Task: estimate the GGA-PBEsol result for MnNi5Cu6 (space group Immm) (at 3 GPa).
Answer: magnetization M 0.4 μB per atom

Task: estimate the HSE result for ZrFeH (space group Pmma).
Answer: magnetization M 0.3 μB per atom